Relaxed structures from a DFT study of Sb on Al's site at the Al core of the 90° Shockley partial in AlSb (F-43m)

They can include metastable forms and reference structures, such as a clean host or a free molecule. Learned potentials proposed many of the starting structures, and made any amorphous part.

The defect in the dipole's cell (Al287Sb289), relaxed in r2SCAN:
576
Lattice="21.3824 -21.4636 0.0156 23.9224 21.4636 -0.0279 0 0 17.4789" pbc="T T T"
Sb 22.241 -18.342 0.025
Al 24.73 -17.433 0.029
Sb 17.066 -14.752 0.024
Sb 24.622 -14.761 0.017
Al 19.59 -13.855 0.025
Al 27.102 -13.819 0.015
Sb 11.959 -11.192 0.029
Sb 19.56 -11.172 0.018
Sb 27.069 -11.166 0.006
Al 22.084 -10.28 0.014
Sb 22.122 -7.602 0.014
Al 32.085 -6.833 0.021
Al 9.371 -6.698 0.028
Al 17.096 -6.7 0.007
Al 24.646 -6.699 0.008
Sb 32.119 -4.204 0.018
Sb 39.427 -4.058 0.044
Sb 9.274 -4.007 0.034
Sb 17.231 -4.021 0.002
Sb 24.775 -4.024 0.008
Al 4.167 -3.129 0.025
Al 19.801 -3.128 0.005
Al 27.301 -3.109 -0.002
Sb 34.185 -0.66 0.005
Sb 20.171 -0.467 0.004
Sb 41.558 -0.459 0.019
Al 1.237 0.452 0.031
Sb 23.041 3.126 0.002
Sb 38.578 3.076 0.027
Sb 8.284 3.152 0.001
Sb 15.665 3.26 0.022
Al 25.586 4.03 0
Al 41.089 4.025 0.01
Al 18.161 4.094 0.011
Sb 33.336 6.606 0.022
Sb 18.211 6.746 0.008
Sb 25.698 6.708 0.002
Al 20.716 7.629 0
Al 28.24 7.586 0.006
Al 35.873 7.553 0.012
Sb 20.727 10.294 0.005
Sb 28.271 10.271 0.004
Al 15.72 11.147 0.021
Al 23.234 11.191 -0.003
Al 30.805 11.156 0.016
Sb 30.771 13.848 0.004
Sb 23.186 13.865 -0.004
Al 18.157 14.742 0.012
Al 25.696 14.755 -0.005
Sb 25.58 17.432 -0.011
Al 20.513 18.336 0.004
Al 34.576 -3.258 0.089
Sb 3.799 -0.457 0.095
Al 38.982 0.389 0.131
Al 8.575 0.481 0.097
Al 33.321 3.882 0.055
Sb 15.679 13.802 0.052
Al 15.125 0.673 0.316
Al 12.785 0.706 1.452
Sb 13.334 -3.907 2.037
Al 13.26 -6.621 2.128
Al 26.439 0.464 2.141
Sb 11.958 3.191 2.093
Al 9.471 7.649 2.133
Sb 18.485 -18.328 2.21
Al 20.988 -17.424 2.212
Sb 20.87 -14.749 2.205
Sb 28.363 -14.712 2.179
Al 15.751 -13.895 2.209
Al 23.376 -13.854 2.202
Sb 15.75 -11.189 2.198
Sb 23.338 -11.18 2.196
Sb 30.832 -11.17 2.167
Al 10.695 -10.254 2.216
Al 18.288 -10.283 2.205
Al 25.843 -10.273 2.196
Al 33.357 -10.35 2.186
Sb 33.343 -7.713 2.184
Sb 18.331 -7.592 2.21
Sb 25.871 -7.605 2.193
Sb 10.707 -7.534 2.209
Al 35.812 -6.761 2.248
Al 20.874 -6.704 2.201
Al 28.383 -6.721 2.182
Sb 28.481 -4.051 2.18
Sb 5.489 -4.005 2.215
Sb 21.008 -4.023 2.208
Al 30.993 -3.175 2.178
Al 15.981 -3.073 2.167
Al 23.554 -3.113 2.191
Al 38.215 -3.054 2.222
Sb 31.331 -0.508 2.164
Sb 37.568 -0.473 2.213
Sb 23.882 -0.446 2.192
Al 19.053 0.45 2.222
Al 42.809 0.465 2.171
Sb 4.598 3.117 2.196
Sb 19.314 3.121 2.196
Sb 26.843 3.126 2.18
Al 37.2 3.874 2.211
Al 21.826 4.034 2.192
Al 29.435 3.981 2.177
Al 7.043 4.098 2.174
Al 14.405 4.179 2.164
Sb 37.141 6.602 2.191
Sb 21.934 6.708 2.186
Sb 29.512 6.675 2.186
Sb 14.465 6.811 2.19
Al 32.075 7.532 2.214
Al 16.98 7.63 2.193
Al 24.453 7.614 2.186
Sb 32.096 10.249 2.197
Sb 16.978 10.281 2.198
Sb 24.486 10.292 2.185
Al 19.474 11.183 2.188
Al 27.009 11.186 2.186
Sb 19.423 13.847 2.185
Sb 26.978 13.869 2.184
Al 21.917 14.751 2.181
Al 29.501 14.772 2.19
Sb 21.797 17.419 2.173
Al 24.284 18.326 2.173
Sb 23.953 21 2.175
Sb 35.783 -4.104 2.297
Al 8.01 -3.059 2.26
Sb 16.554 -0.452 2.26
Al 5.088 0.464 2.267
Sb 34.578 2.971 2.269
Sb 7.694 -0.381 2.438
Al 33.956 0.329 2.426
Sb 12.785 -0.419 3.95
Al 39.065 0.414 4.194
Sb 32.093 -4.256 4.34
Al 12.152 -3.017 4.27
Al 30.091 0.433 4.278
Sb 15.567 3.119 4.318
Al 10.733 4.144 4.295
Sb 10.729 6.792 4.299
Sb 22.25 -18.335 4.396
Al 24.741 -17.428 4.399
Sb 17.076 -14.751 4.387
Sb 24.627 -14.758 4.386
Al 19.598 -13.856 4.388
Al 27.12 -13.853 4.381
Sb 11.96 -11.198 4.394
Sb 19.566 -11.177 4.384
Sb 27.076 -11.191 4.375
Al 22.089 -10.284 4.382
Al 29.58 -10.317 4.358
Al 14.484 -10.243 4.373
Sb 29.575 -7.669 4.364
Sb 22.127 -7.607 4.38
Sb 14.506 -7.527 4.35
Al 32.096 -6.882 4.363
Al 17.069 -6.665 4.391
Al 24.646 -6.7 4.376
Al 9.447 -6.561 4.396
Sb 39.469 -4.06 4.365
Sb 17.168 -3.974 4.403
Sb 24.772 -4.028 4.373
Sb 9.478 -3.822 4.402
Al 4.14 -3.139 4.39
Al 19.761 -3.108 4.389
Al 27.297 -3.129 4.362
Sb 3.778 -0.466 4.388
Sb 27.575 -0.459 4.353
Sb 41.625 -0.453 4.354
Al 15.287 0.435 4.415
Al 1.249 0.461 4.372
Al 22.693 0.462 4.405
Sb 23.05 3.128 4.376
Sb 30.676 3.071 4.386
Sb 38.598 3.085 4.375
Sb 8.245 3.263 4.369
Al 18.073 4.02 4.368
Al 25.593 4.035 4.363
Al 41.106 4.031 4.362
Sb 33.334 6.598 4.419
Sb 18.18 6.69 4.372
Sb 25.709 6.717 4.367
Al 35.875 7.546 4.375
Al 20.688 7.595 4.369
Al 28.251 7.607 4.362
Al 13.226 7.659 4.372
Sb 13.218 10.299 4.373
Sb 20.714 10.266 4.366
Sb 28.294 10.3 4.366
Al 15.73 11.154 4.38
Al 23.22 11.174 4.37
Al 30.832 11.206 4.37
Sb 15.7 13.803 4.388
Sb 23.176 13.848 4.365
Sb 30.837 13.918 4.366
Al 18.178 14.741 4.369
Al 25.684 14.743 4.366
Sb 25.561 17.418 4.36
Al 20.551 18.339 4.359
Al 34.527 -3.308 4.517
Sb 20.137 -0.446 4.465
Al 33.321 3.872 4.451
Al 8.823 0.677 4.707
Sb 34.086 -0.685 5.005
Al 11.187 0.669 5.77
Sb 31.436 -0.658 6.293
Sb 11.926 3.172 6.44
Sb 30.836 -11.169 6.542
Sb 28.465 -4.08 6.549
Sb 13.312 -3.895 6.541
Al 30.988 -3.28 6.516
Al 38.245 -3.165 6.549
Sb 38.014 -0.481 6.457
Al 42.842 0.471 6.529
Al 29.401 4.02 6.54
Al 14.418 4.054 6.511
Sb 14.449 6.716 6.533
Al 9.481 7.642 6.497
Al 19.471 11.158 6.549
Sb 19.433 13.822 6.54
Sb 26.966 13.85 6.549
Al 29.488 14.746 6.545
Sb 21.811 17.421 6.544
Al 24.298 18.334 6.55
Sb 18.474 -18.329 6.582
Al 20.984 -17.429 6.584
Sb 20.866 -14.752 6.577
Sb 28.366 -14.708 6.577
Al 23.376 -13.858 6.573
Al 15.797 -13.846 6.569
Sb 15.769 -11.152 6.556
Sb 23.336 -11.183 6.569
Al 10.695 -10.252 6.574
Al 18.306 -10.272 6.566
Al 25.844 -10.281 6.559
Al 33.347 -10.312 6.569
Sb 33.342 -7.669 6.572
Sb 18.346 -7.59 6.56
Sb 25.869 -7.613 6.561
Sb 10.705 -7.534 6.575
Al 35.852 -6.83 6.604
Al 20.887 -6.703 6.564
Al 28.384 -6.743 6.551
Al 13.252 -6.608 6.551
Sb 35.826 -4.186 6.643
Sb 5.464 -4.039 6.562
Sb 21.022 -4.027 6.559
Al 7.971 -3.074 6.563
Al 23.567 -3.115 6.56
Al 15.925 -3.041 6.606
Sb 23.918 -0.451 6.575
Sb 7.374 -0.45 6.65
Al 4.888 0.455 6.611
Al 18.836 0.459 6.634
Al 26.444 0.48 6.551
Sb 4.599 3.13 6.569
Sb 19.28 3.114 6.558
Sb 26.829 3.141 6.555
Al 21.808 4.022 6.555
Al 37.303 3.998 6.568
Al 7.059 4.1 6.574
Sb 21.926 6.7 6.555
Sb 29.499 6.705 6.555
Sb 37.198 6.69 6.56
Al 16.953 7.6 6.55
Al 24.449 7.601 6.552
Al 32.056 7.572 6.57
Sb 16.969 10.259 6.559
Sb 24.481 10.279 6.553
Sb 32.088 10.277 6.559
Al 27.005 11.169 6.552
Al 21.922 14.748 6.552
Sb 24.007 21.014 6.555
Sb 34.763 3.061 6.652
Sb 16.22 -0.368 6.773
Al 35.55 0.473 6.897
Sb 11.143 -0.437 8.276
Al 11.789 -3.037 8.62
Al 30.366 0.443 8.59
Al 10.747 4.123 8.62
Al 27.119 -13.809 8.747
Sb 27.094 -11.148 8.746
Al 14.495 -10.264 8.745
Al 29.603 -10.267 8.723
Sb 14.536 -7.563 8.717
Sb 29.627 -7.606 8.737
Al 17.093 -6.695 8.748
Al 24.654 -6.694 8.746
Sb 32.203 -4.076 8.745
Sb 39.483 -4.118 8.717
Sb 17.227 -4.016 8.738
Sb 24.789 -4.016 8.744
Al 19.797 -3.124 8.749
Al 27.323 -3.11 8.731
Sb 27.764 -0.45 8.659
Sb 41.676 -0.466 8.724
Al 39.158 0.43 8.651
Al 22.702 0.464 8.745
Sb 8.311 3.13 8.722
Sb 23.039 3.129 8.744
Sb 30.711 3.105 8.698
Sb 15.647 3.266 8.731
Al 25.584 4.034 8.742
Al 41.112 4.035 8.746
Al 18.144 4.095 8.742
Sb 18.208 6.748 8.739
Sb 25.696 6.711 8.743
Sb 10.721 6.77 8.676
Al 13.228 7.62 8.71
Al 20.713 7.629 8.74
Al 28.238 7.588 8.747
Al 35.878 7.566 8.74
Sb 13.219 10.265 8.721
Sb 20.726 10.295 8.741
Sb 28.268 10.273 8.744
Al 15.729 11.126 8.749
Al 23.234 11.188 8.739
Al 30.802 11.161 8.748
Sb 23.187 13.861 8.739
Sb 30.77 13.851 8.738
Al 18.189 14.688 8.726
Al 25.698 14.753 8.737
Sb 25.583 17.429 8.736
Al 20.553 18.317 8.73
Sb 22.252 -18.336 8.772
Al 24.741 -17.426 8.763
Sb 24.636 -14.751 8.758
Sb 17.072 -14.745 8.761
Al 19.597 -13.85 8.762
Sb 11.96 -11.181 8.764
Sb 19.564 -11.168 8.757
Al 22.089 -10.275 8.753
Sb 22.129 -7.596 8.753
Al 9.367 -6.684 8.759
Al 32.143 -6.746 8.752
Sb 9.277 -3.999 8.758
Al 4.171 -3.132 8.762
Sb 3.805 -0.46 8.85
Sb 20.165 -0.462 8.751
Al 8.664 0.45 8.775
Al 1.257 0.459 8.801
Sb 38.596 3.081 8.76
Al 33.325 3.937 8.777
Sb 33.334 6.645 8.751
Sb 15.702 13.775 8.776
Al 34.733 -3.289 8.882
Al 15.121 0.679 9.056
Sb 35.283 -0.678 9.337
Al 12.722 0.703 10.075
Sb 37.866 -0.659 10.713
Sb 13.323 -3.879 10.759
Sb 11.958 3.191 10.784
Al 9.467 7.656 10.845
Sb 20.871 -14.746 10.944
Sb 28.366 -14.719 10.917
Al 15.753 -13.893 10.945
Al 23.379 -13.848 10.937
Sb 15.751 -11.185 10.936
Sb 23.344 -11.174 10.934
Sb 30.828 -11.164 10.906
Al 18.29 -10.282 10.943
Al 25.851 -10.265 10.931
Al 33.35 -10.347 10.918
Sb 33.336 -7.706 10.924
Sb 18.335 -7.59 10.947
Sb 25.885 -7.596 10.928
Sb 10.709 -7.526 10.94
Al 20.879 -6.701 10.939
Al 28.4 -6.707 10.919
Al 13.259 -6.605 10.871
Sb 21.019 -4.019 10.943
Sb 28.507 -4.034 10.917
Al 38.265 -3.298 10.924
Al 31.027 -3.165 10.93
Al 15.983 -3.08 10.906
Al 23.569 -3.108 10.928
Sb 31.338 -0.492 10.852
Sb 23.938 -0.444 10.92
Al 26.519 0.458 10.875
Al 42.798 0.472 10.93
Sb 4.605 3.119 10.936
Sb 19.309 3.126 10.928
Sb 26.855 3.125 10.914
Al 37.186 3.885 10.932
Al 21.824 4.038 10.932
Al 29.445 3.974 10.924
Al 7.054 4.086 10.864
Al 14.405 4.176 10.878
Sb 37.138 6.61 10.922
Sb 21.93 6.713 10.929
Sb 29.517 6.672 10.922
Sb 14.463 6.807 10.918
Al 16.981 7.623 10.927
Al 24.452 7.614 10.929
Sb 16.98 10.272 10.937
Sb 24.484 10.292 10.929
Sb 32.094 10.265 10.932
Al 19.476 11.175 10.93
Al 27.009 11.183 10.929
Sb 19.426 13.839 10.933
Sb 26.976 13.867 10.928
Al 21.919 14.745 10.926
Al 29.501 14.766 10.927
Sb 21.797 17.415 10.924
Al 24.284 18.326 10.918
Sb 23.941 20.999 10.933
Sb 18.489 -18.324 10.952
Al 20.996 -17.419 10.954
Al 10.698 -10.247 10.953
Al 35.841 -6.876 11.001
Sb 5.486 -4.01 10.957
Al 8.011 -3.08 10.979
Sb 16.546 -0.455 10.999
Al 5.085 0.466 11.011
Al 19.05 0.454 10.968
Sb 34.541 3.045 11.007
Al 32.071 7.553 10.951
Sb 35.815 -4.24 11.083
Sb 7.707 -0.395 11.116
Al 33.823 0.448 11.22
Sb 12.834 -0.472 12.608
Al 10.732 4.178 12.94
Al 12.124 -3.075 13.017
Sb 41.492 -0.46 13.048
Sb 15.575 3.128 13.039
Sb 10.72 6.815 13.028
Sb 22.252 -18.335 13.14
Al 24.742 -17.422 13.133
Sb 17.065 -14.762 13.126
Sb 24.624 -14.754 13.125
Al 19.59 -13.863 13.126
Al 27.117 -13.849 13.111
Sb 11.963 -11.191 13.131
Sb 19.564 -11.181 13.121
Sb 27.077 -11.187 13.112
Al 22.088 -10.285 13.118
Al 29.58 -10.308 13.097
Al 14.487 -10.24 13.111
Sb 29.578 -7.657 13.106
Sb 22.132 -7.607 13.115
Sb 14.51 -7.522 13.086
Al 32.096 -6.857 13.106
Al 17.076 -6.667 13.13
Al 24.652 -6.696 13.111
Al 9.446 -6.587 13.135
Sb 32.11 -4.225 13.101
Sb 17.179 -3.976 13.138
Sb 24.788 -4.023 13.107
Sb 9.46 -3.844 13.136
Al 4.136 -3.143 13.13
Al 19.773 -3.107 13.124
Al 27.316 -3.116 13.104
Sb 3.767 -0.47 13.131
Sb 27.656 -0.452 13.099
Al 30.214 0.4 13.095
Al 38.893 0.435 13.05
Al 1.227 0.458 13.131
Al 22.721 0.459 13.13
Sb 23.056 3.127 13.11
Sb 30.689 3.068 13.133
Sb 38.558 3.103 13.108
Sb 8.249 3.304 13.112
Al 18.09 4.024 13.107
Al 25.603 4.028 13.103
Al 41.095 4.017 13.099
Sb 18.177 6.694 13.114
Sb 25.713 6.711 13.105
Al 20.687 7.601 13.115
Al 28.256 7.596 13.106
Al 35.877 7.554 13.116
Al 13.229 7.655 13.096
Sb 13.213 10.293 13.106
Sb 20.709 10.273 13.117
Sb 28.295 10.291 13.106
Al 15.734 11.118 13.13
Al 23.218 11.176 13.114
Al 30.832 11.199 13.114
Sb 23.17 13.851 13.115
Sb 30.833 13.91 13.106
Al 18.176 14.712 13.127
Al 25.68 14.743 13.11
Sb 25.555 17.419 13.108
Al 20.532 18.336 13.101
Sb 39.463 -4.087 13.159
Al 34.56 -3.291 13.239
Sb 20.158 -0.446 13.195
Al 15.327 0.456 13.17
Al 33.303 3.931 13.206
Sb 33.328 6.639 13.158
Sb 15.707 13.758 13.164
Al 8.615 0.709 13.403
Sb 34.139 -0.676 13.586
Sb 11.171 0.688 14.581
Sb 31.489 -0.65 15.199
Sb 11.923 3.364 15.175
Al 9.472 7.639 15.238
Sb 18.453 -18.337 15.32
Al 20.969 -17.437 15.32
Sb 20.855 -14.759 15.316
Sb 28.355 -14.698 15.315
Al 23.365 -13.862 15.312
Al 15.796 -13.848 15.312
Sb 15.771 -11.155 15.292
Sb 23.329 -11.187 15.307
Sb 30.829 -11.175 15.28
Al 10.698 -10.262 15.319
Al 18.307 -10.274 15.305
Al 25.836 -10.282 15.295
Al 33.342 -10.323 15.304
Sb 33.323 -7.685 15.31
Sb 18.35 -7.592 15.298
Sb 25.862 -7.614 15.298
Sb 10.707 -7.541 15.318
Al 35.828 -6.832 15.35
Al 20.891 -6.705 15.3
Al 28.375 -6.736 15.292
Al 13.256 -6.626 15.294
Sb 28.461 -4.071 15.295
Sb 5.459 -4.045 15.305
Sb 21.028 -4.03 15.294
Sb 13.327 -3.902 15.274
Al 30.987 -3.268 15.294
Al 38.191 -3.173 15.33
Al 7.976 -3.115 15.307
Al 23.574 -3.118 15.294
Al 15.947 -3.044 15.344
Sb 23.933 -0.455 15.302
Sb 37.925 -0.497 15.317
Al 42.713 0.449 15.278
Al 4.881 0.46 15.342
Al 26.464 0.47 15.286
Sb 4.595 3.132 15.306
Sb 19.286 3.114 15.299
Sb 26.836 3.133 15.295
Al 21.816 4.02 15.291
Al 29.412 4.004 15.299
Al 37.278 4.008 15.328
Al 7.045 4.118 15.33
Al 14.511 4.053 15.265
Sb 14.436 6.716 15.274
Sb 21.929 6.699 15.294
Sb 29.504 6.692 15.298
Sb 37.196 6.697 15.301
Al 16.956 7.592 15.301
Al 24.453 7.598 15.29
Al 32.058 7.568 15.331
Sb 16.964 10.251 15.319
Sb 24.483 10.277 15.293
Sb 32.089 10.274 15.307
Al 19.463 11.166 15.303
Al 27.007 11.165 15.292
Sb 19.417 13.834 15.315
Sb 26.967 13.847 15.289
Al 29.49 14.737 15.288
Al 21.907 14.757 15.297
Sb 21.785 17.433 15.297
Al 24.276 18.338 15.292
Sb 23.919 21.013 15.285
Sb 35.778 -4.195 15.396
Sb 7.383 -0.476 15.413
Al 18.857 0.458 15.367
Sb 34.747 3.087 15.365
Sb 16.235 -0.371 15.517
Al 35.459 0.485 15.521
Sb 11.081 -0.473 17.228
Al 11.815 -3.123 17.371
Sb 27.694 -0.451 17.445
Al 30.295 0.399 17.386
Sb 10.718 6.779 17.42
Al 14.495 -10.277 17.483
Al 29.579 -10.306 17.467
Sb 29.575 -7.657 17.477
Sb 14.54 -7.578 17.456
Al 22.703 0.46 17.468
Sb 30.699 3.07 17.46
Al 10.72 4.133 17.455
Al 13.231 7.62 17.465
Sb 13.216 10.264 17.46
